Compound; Case; Theory; Remark; Result
clean Ru(0001) surface; "H2O adsorbed on a full inhibitor layer of 2,2,6,6-tetramethyl-3,5-heptanedione (enol) (bound by Hthd → C11H19O2* + ½ H2; 1.9 per nm²), 1.57 nm² cell, gas at 10 Pa"; transition-state theory on rev-vdW-DF2//r²SCAN+rVV10; "r2SCAN+rVV10 missed its lab check on layers' densities and losses; the reference surface relaxed to a lower form"; log10 of the equilibrium fractional coverage by the intact molecule, ignoring reactions (250 °C) -1.7
amorphous HfO2 surface with an OH density of 6.7 nm⁻²; "reaction [C4H9S]* + HfCpCl3 → Cl* + [C4H9S]Hf(C5H5)Cl2 (HfCpCl3 = trichloro(cyclopentadienyl)hafnium) at a full inhibitor layer of butanethiol (bound by BuSH + OH* → C4H9S* + H2O; 3.3 per nm²), less one molecule per cell,, 1.19 nm² cell, gas at 10 Pa"; transition-state theory on rev-vdW-DF2//r²SCAN+rVV10; "not checked against measurements; an unconfirmed saddle; one patch of a glass that a learned potential made; with estimated vibrations"; "log10 of the net rate per site in s⁻¹, ignoring competing reactions (150 °C) -4.1; log10 of the net rate per site in s⁻¹, ignoring competing reactions (250 °C) -2.7; log10 of the net rate per site in s⁻¹, ignoring competing reactions (350 °C) -2.7"
clean TiN(100) surface; "reaction [C6H6N]* + InMe3 → Me* + [C6H6N]InMe2* (InMe3 = trimethylindium) at a full inhibitor layer of aniline (bound by aniline → C6H6N* + ½ H2; 4.5 per nm²), less one molecule per cell,, 1.78 nm² cell, gas at 10 Pa"; transition-state theory on rev-vdW-DF2//r²SCAN+rVV10; "not checked against measurements; with estimated vibrations"; "Arrhenius activation energy of the reaction from the adsorbed state (250 °C) 1.27 eV; log10 of the rate constant of the reaction from the adsorbed state in s⁻¹ (250 °C) 0.9; log10 of the reverse rate constant in s⁻¹ (250 °C) 6.3; log10 of the forward rate per site in s⁻¹, ignoring the reverse reaction (250 °C) -5.6"
bare W(110); "reaction SiH2(NEt2)2 → SiH(NEt2)2* + H* (SiH2(NEt2)2 = bis(diethylamino)silane) at a full inhibitor layer of aniline (bound by aniline → C6H6N* + ½ H2; 2.7 per nm²), 1.48 nm² cell, gas at 10 Pa"; transition-state theory on rev-vdW-DF2//r²SCAN+rVV10; "not checked against measurements; from a constrained structure, not a true saddle; the top may be a constrained point on the way into the layer; with estimated vibrations"; "Arrhenius activation energy of the reaction from the adsorbed state (250 °C) 0.62 eV; log10 of the rate constant of the reaction from the adsorbed state in s⁻¹ (250 °C) 6.3; log10 of the reverse rate constant in s⁻¹ (250 °C) 9.8; log10 of the reaction probability per collision (250 °C) -6.3"
amorphous SiO2 with 4.1 OH per nm²; "reaction O-H* + MoO2Cl2 → O-MoO2Cl* + HCl at a full inhibitor layer of octylphosphonic acid (bound by OctPO3H2 + OH* → PC8H18O3* + H2O; 4.1 per nm²), less one molecule per cell,, 1.45 nm² cell"; HSE06-D3(BJ)//r²SCAN+rVV10; "not checked against measurements; one patch of a glass that a learned potential made; the reference layer relaxed to a lower form; the slab has a lower form; the top may be a constrained point on the way into the layer"; transition-state energy (relative to the separated reactants) -0.26 eV
a-Si3N4 with 4.3 NH2/nm² and 4.3 NH/nm²; "(cyclopentadienyl)tris(dimethylamido)hafnium adsorbed on a full inhibitor layer of octylphosphonic acid (bound by OctPO3H2 + NH2* → PC8H18O3* + NH3; 4.3 per nm²), less one molecule per cell,, 1.16 nm² cell"; transition-state theory on ωB97M-V//r²SCAN+rVV10; "not checked against measurements; one patch of a glass that a learned potential made; the reference layer relaxed to a lower form; the slab has a lower form; with estimated vibrations"; "log10 of the rate constant of molecular desorption in s⁻¹ (150 °C) 10.3; log10 of the rate constant of molecular desorption in s⁻¹ (250 °C) 12.0"
model of the native oxide film on cobalt, wurtzite CoO(0001) with bridging OH at a surface density of 5.7 nm⁻²; "reaction C3H9OSi* + H2 → C3H10OSi + H* at a full inhibitor layer of (dimethylamino)trimethylsilane (bound by SiMe3(NMe2) + H* → SiC3H9* + C2H7N; 2.8 per nm²), 1.40 nm² cell, gas at 10 Pa"; transition-state theory on optB88-vdW//r²SCAN+rVV10; "r2SCAN+rVV10 missed its lab check on layers' densities and losses; this method nearly closes the oxide's gap"; "log10 of the net rate per site in s⁻¹, ignoring competing reactions (150 °C) -10.5; log10 of the net rate per site in s⁻¹, ignoring competing reactions (250 °C) -6.9; log10 of the net rate per site in s⁻¹, ignoring competing reactions (350 °C) -4.4; log10 of the net rate per site in s⁻¹, ignoring competing reactions (450 °C) -2.7"
bare cubic TaN(100), distorted; "reaction Hf(NMe2)4 → C8H23HfN4* + H* (by C-H scission, on the surface's metal atoms; Hf(NMe2)4 = tetrakis(dimethylamido)hafnium), 1.54 nm² cell"; RPBE//r²SCAN+rVV10; "r2SCAN+rVV10 missed its lab check on barriers; a structure isn't fully relaxed; its electronic state is in doubt; the ideal slab's distortion is peculiar to this cell"; transition-state energy (relative to the separated reactants) 0.80 eV
clean Cu(111) surface; "reaction [C4H7O2]* + HfCl4 → Cl* + [C4H7O2]HfCl3* at a full inhibitor layer of butanoic acid (bound by nPrCOOH → C4H7O2* + ½ H2; 6.1 per nm²), 1.48 nm² cell"; optB88-vdW//r²SCAN+rVV10; "not checked against measurements; the top may be a constrained point on the way into the layer"; transition-state energy (relative to the separated reactants) 1.30 eV
amorphous Al2O3 surface with an OH density of 7.2 nm⁻²; "reaction O-H* + MoO2Cl2 → O-MoO2Cl* + HCl at a full inhibitor layer of butylsilane (bound by SiH3(nBu) + H* → SiC4H11* + H2; 2.7 per nm²), 1.11 nm² cell, gas at 10 Pa"; transition-state theory on r²SCAN+rVV10; "not checked against measurements; one patch of a glass that a learned potential made; the slab has a lower form; with estimated vibrations"; "Arrhenius activation energy of the reaction from the adsorbed state (400 °C) 0.37 eV; log10 of the prefactor of the reaction from the adsorbed state in s⁻¹ (400 °C) 13.2; log10 of the rate constant of the reaction from the adsorbed state in s⁻¹ (400 °C) 10.5; log10 of the reverse rate constant in s⁻¹ (400 °C) 10.3; Arrhenius activation energy of desorption of the gaseous product (400 °C) 0.45 eV; log10 of the prefactor of desorption of the gaseous product in s⁻¹ (400 °C) 16.0"
Si(100)-(2×1), with one H on each dimer atom, carrying the product of Si-H* + MoCp2H2 → Si-MoH2(C5H5)* + CpH; reaction MoH2(C5H5)* + H2 → MoH3* + CpH, 1.18 nm² cell; r²SCAN+rVV10; "the precursor's own reaction is doubtful; the saddle covers only part of the step"; zero-point correction to the transition-state energy (relative to the separated reactants) 0.17 eV
hydroxylated hexagonal La2O3(0001) slab with a surface OH concentration of 10.0 nm⁻²; "reaction O-H* + Hf(NMe2)4 → O-Hf(NMe2)3* + HNMe2 (Hf(NMe2)4 = tetrakis(dimethylamido)hafnium) at a full inhibitor layer of aniline (bound by aniline + OH* → C6H6N* + H2O; 3.3 per nm²), less one molecule per cell,, 1.20 nm² cell, gas at 10 Pa"; transition-state theory on ωB97M-V//r²SCAN+rVV10; "not checked against measurements; the slab has a lower form; the surface has many forms, and lower ones may exist; with estimated vibrations"; log10 of the rate constant of the reaction from the adsorbed state in s⁻¹ (250 °C) -0.6
hydroxylated monoclinic ZrO2(-111) with 4.5 bridging OH nm⁻²; reaction O-H* + Ru(C6H6)(chd) → O-Ru(chd)(C6H6·H)* (Ru(C6H6)(chd) = (benzene)(1,3-cyclohexadiene)ruthenium), 1.33 nm² cell; r²SCAN+rVV10; -; "Bader charge of the reacting O atom at the transition state -1.26 e; Bader charge of the reacting H atom at the transition state 0.35 e; Bader charge of the reacting Ru atom at the transition state 0.72 e; Bader charge of the reacting C atom at the transition state -0.21 e"
W-terminated WC(0001), bare; reaction Mo(CO)6 → Mo(CO)5* + CO*, 0.88 nm² cell; rev-vdW-DF2//r²SCAN+rVV10; "r2SCAN+rVV10 missed its lab check on barriers; a lower path may exist"; "activation barrier (from the adsorbed state) 4.43 eV; transition-state energy (relative to the separated reactants) -0.22 eV"